First-principles data

* low-density a-InGaZnO$_{4}$ model with ρ = 5.24 g·cm⁻³, O atom (bonded to 2 In and 1 Ga; 3.12 Å from the defect) at an O vacancy (charge +2; the missing O was bonded to 2 In and 1 Ga; nearest metals In at 2.4 Å, Ga at 2.5 Å, In at 2.6 Å, Ga at 3.2 Å and In at 3.4 Å): r²SCAN (remark: not checked against measurements; a learned potential made the glass; without the cell's charged background, about 0.2 eV higher per unit of positive charge; with the core hole its sign may differ) O 1s BE shift (initial state only) vs. mean O BE of the defect-free film -0.03 eV, initial-state O 1s core-level binding energy shift relative to the same atom in the defect-free structure 0.38 eV